Calculated properties

MgFe₆Ga₆ [#71] by r²SCAN -> bulk modulus 117 GPa
Ca₁₂Zn₆In [#204] by r²SCAN -> bulk modulus 27 GPa
6H-perovskite Ba₃DyRu₂O₉ by r²SCAN -> bulk modulus 132 GPa
Sc2NiCu3 [R-3m] by r²SCAN -> bulk modulus 127 GPa
CaMg₃Ga₂ [#71] by r²SCAN -> bulk modulus 45 GPa
TiAu₄Zn [#12] by r²SCAN -> bulk modulus 149 GPa
HoMgSn [#139] by r²SCAN -> bulk modulus 63 GPa
Ca₂Pt₆AlB [#166] by r²SCAN -> bulk modulus 147 GPa
Ca₃YPt₄ [#139] by r²SCAN -> bulk modulus 85 GPa
Hf₈Pd₃Cu [#123] by r²SCAN -> bulk modulus 139 GPa
LaRu₂RhB₂ [#65] by r²SCAN -> bulk modulus 218 GPa
LaNiRhAsP [#129] by r²SCAN -> bulk modulus 135 GPa
double perovskite Ba₂ZnMoO₆ by r²SCAN -> bulk modulus 141 GPa
TbCuS₂ [#14] by r²SCAN -> bulk modulus 88 GPa
LaMg₄Ag₅ [#123] by r²SCAN -> bulk modulus 65 GPa
V3Ga [Cmcm] by r²SCAN -> bulk modulus 158 GPa
CrFeGaC [#164] by r²SCAN -> bulk modulus 160 GPa
Y2Al3Si [Pmm2] by r²SCAN -> bulk modulus 74 GPa
Ta₆Al₇ [#166] by r²SCAN -> bulk modulus 171 GPa
Ba₃ZnIrO₆ [#15] by r²SCAN -> bulk modulus 98 GPa
SrCaZnSbP [#36] by r²SCAN+rVV10 -> bulk modulus 45 GPa
Pb₂ZrTiO₆ (PZT 50/50) [#160] by r²SCAN -> bulk modulus 130 GPa; vs measured: PbZr0.5Ti0.5O3 (alloy): bulk modulus = 76 GPa (ceramic, sample possibly porous)
CoPdZn₆ [#123] by r²SCAN -> bulk modulus 126 GPa
Ca₆Co₃ScO₁₂ [#5] by r²SCAN+U -> bulk modulus 143 GPa
CsYZnTe₃ [#63] by r²SCAN+rVV10 -> bulk modulus 23 GPa
Ta₂Nb₅Ni₆ [#166] by r²SCAN -> bulk modulus 217 GPa
Ag₂Au₈Sn [#12] by r²SCAN -> bulk modulus 129 GPa
GeH₃Cl (chlorogermane) [#36] by r²SCAN+rVV10 -> bulk modulus 9 GPa
CuInS₂ (copper indium sulfide) [#62] by r²SCAN -> bulk modulus 77 GPa; vs measured: CuInS2 (chalcopyrite, I-42d): bulk modulus = 71.1 GPa
aktashite (Cu₆Hg₃As₄S₁₂) by r²SCAN -> bulk modulus 61 GPa
HfZnGa6 [P4/mmm] by r²SCAN -> bulk modulus 89 GPa
Ba₂Pd₃PtGa₄ [#115] by r²SCAN -> bulk modulus 76 GPa